DFT results

At the r2SCAN0 level, Ba7Ca16HgBr48 (space group No. 162) shows a V/N of 36.0 Å³ per atom.